Computed values

ZrNb3C2N2 (P3m1), neutral H interstitial, 32-atom cell | DFT (r2SCAN) | largest shift of a host atom: 0.053 Å
B₅P₃As₂ (R3m), neutral interstitial B (Bᵢ), 40-site supercell | DFT (r2SCAN) | largest shift of a host atom: 0.775 Å